First-principles data

HSE06 run on WO3 (tungstia) (P21/c), Fe_i (remark: a lower state may be missing; a less sure level; less sure for a partly filled d or f shell; a charge may not be stable; the host's gap is unsure; this method missed its lab check) finished: transition level above valence band (+4/+3) = 0.53 eV, transition level below conduction band (+4/+3) = 2.64 eV, transition level above valence band (+3/+2) = 2.31 eV, transition level below conduction band (+3/+2) = 0.85 eV, transition level above valence band (+2/+1) = 2.97 eV, transition level below conduction band (+2/+1) = 0.19 eV